DFT results

| formula | system | theory | remark | result |
|---|---|---|---|---|
| reaction CoCp2* → Co(cyclo[CCHCHCHCH])(Cp)* + H* on Co/Si-terminated CoSi(100) precovered with 20.5 Co per nm² | 1.56 nm² of surface per periodic cell | harmonic transition-state theory on rev-vdW-DF2 | this method missed its lab check on clean surfaces' barriers; it may split as it lands; may be too fast, as any rise to the separated fragments isn't counted | log10(k$_1$/s⁻¹), forward step, T = 200 °C 10.8; log10(k$_1$/s⁻¹), forward step, T = 300 °C 11.2; log10(k$_1$/s⁻¹), forward step, T = 400 °C 11.5 |
| amorphous oxide with a metal composition of In:Ga:Zn = 1:2:1 | O atom (bonded to 2 In and 1 Ga; 3.18 Å from the defect) at interstitial H (charge -1; as H on metal; nearest metals Ga at 1.7 Å, In at 2.1 Å, In at 2.4 Å, Zn at 2.8 Å and In at 3.0 Å) | DFT (r2SCAN) | not checked against measurements; a learned potential made the glass; usually not the lowest form at this charge; includes a lasting rearrangement of the glass; without the cell's charged background, about 0.2 eV higher per unit of positive charge; with the core hole its sign may differ | O 1s BE shift (initial state only) vs. mean O BE of the defect-free film -0.26 eV; initial-state O 1s core-level shift (CLS) from the same atom's binding energy in the pristine structure -0.05 eV |
| interstitial H near the a-HfO$_2$/a-InGa$_3$Zn$_2$O$_8$ interface | amorphous InGa$_3$Zn$_2$O$_8$ layer, 3.3 Å away from interface 2, bonded to 1 oxygen atom(s) when the charge is +1 and 1 when it is -1 | hybrid DFT (HSE06) | one site in one model; one charge is only metastable; the glass itself may hold the carrier; includes a wider rearrangement of the stack; the H stays a proton, with its electrons on the stack's own atoms; not converged with the cell's size; its depth differs with its charge; this method missed its lab check; includes rebonding | offset ΔQ of the potential energy minima in the configuration coordinate diagram, +1/-1 25.1 amu^½ Å |
| 4H-CSi | P-for-C substitution next to a missing C atom, 4H polytype, charge 0, spin 1/2, on the hexagonal site of C and the quasi-cubic site of C, about Cs symmetry, nucleus: P with 4 Si at 2.14 to 2.26 Å, part of the defect, 3.4 Å from the atom with the most spin | r²SCAN on HSE06 geometries | this charge is never the stable one | spin density integrated over the atom's Voronoi cell 0.006 electrons |
| surface formed by adsorbing HF on bare InP(110) at an areal density of 6.1 nm⁻² | reaction HF(g) → HF(surface, split or whole), simulation cell with a 1.47 nm² cross-section parallel to the surface | r²SCAN+rVV10 | this method missed its lab check on metals | integral reaction energy at this coverage, averaged from zero coverage -1.08 eV; average reaction energy from 4.1 per nm² to this coverage -0.82 eV |
| amorphous form of Ga$_2$O$_3$ | Ga atom (neighbours O at 1.84, 1.85 and 1.87 Å; nearest metal Ga at 2.73 Å; 1.8 Å from the defect) with the most spin in its sphere at an O vacancy holding one H (charge 0; as H on metal; the missing O was bonded to 3 Ga; nearest metals Ga at 1.7 Å, Ga at 1.8 Å, Ga at 1.9 Å, Ga at 3.3 Å and Ga at 3.3 Å) | DFT (r2SCAN) | a learned potential made the glass; this form is never the stable one in HSE06 | s-orbital spin population in the atom's PAW sphere 0.144 electrons; p spin population ρ$_p$ inside the atom's PAW sphere 0.122 electrons; spin-up minus spin-down d occupation in the atom's PAW sphere 0.007 electrons |
| m-ZrO$_2$ ($\bar{1}$11) slab in vacuum (P21/c, 6 cation layers) | bare, doped with 1 La for Zr and 1 interstitial H per 44 Å² cell, dopants in the second cation layer | one-shot HSE06 on r²SCAN+rVV10 orbitals and geometries | the same calculation in r2SCAN+rVV10 missed its lab check | segregation energy E$_{seg}$ relative to the centre of the film (negative if favourable) -0.104 eV per La |
| an N dangling bond (backed by two Si) near the interface of Si3N4 on Si(111) | 0.8 Å into the amorphous Si3N4 from interface 1 | hybrid DFT (HSE06) | one site in one model; the glass itself may hold the carrier; this method missed its lab check | vertical (Franck–Condon) transition level from charge state 0 to -1, above E$_V$ of Si 0.42 eV; reorganization energy in the final charge state, q = 0 → -1 0.22 eV; offset ΔQ of the potential energy minima in the configuration coordinate diagram, 0/-1 1.2 amu^½ Å |
| gaseous V(iPr)Cl2 | name: dichloro(isopropyl)vanadium | ωB97M-V//ωB97X-D3(BJ) | not checked against measurements | adiabatic electron affinity including structural rearrangement of the anion 2.05 eV |
| gaseous Si(NCO)4⁺ | doublet, cation of: tetrakis(isocyanato)silane | ωB97X-D3(BJ) | - | shortest central atom–ligand distance d(Si–N) 1.643 Å; longest Si–N distance from the central atom to a ligand 1.734 Å; θ$_{min}$(N–Si–N) 88 °; largest N–Si–N bond angle 119 ° |
| iPrOH adsorbed on amorphous SiO2 with 4.1 F per nm² | molecular adsorption, coverage 0.69 nm⁻² | ωB97M-V//r²SCAN+rVV10 | not checked against measurements; one small patch, and a learned potential made the glass; the surface is metastable, as it has a lower form | E$_{slab}$+ads − E$_{slab}$ − E$_{ads}$,free -0.60 eV |
| amorphous Si$_3$N$_4$ with 4.3×10¹⁴ cm⁻² NH$_2$ and 4.3×10¹⁴ cm⁻² NH | reaction N-H* + HfCp2Me2 → N-Hf(C5H5)Me2* + CpH (HfCp2Me2 = bis(cyclopentadienyl)dimethylhafnium), cell footprint 1.16 nm² | ωB97M-V//r²SCAN+rVV10 | r2SCAN+rVV10 missed its lab check on barriers; an approximate top, which may be no true saddle; its edge-sharing tetrahedra may be unusually reactive; one patch of a glass that a learned potential made; the slab has a lower form | ΔE‡ (from the adsorbed state) 2.23 eV; TS energy relative to separated reactants 1.25 eV |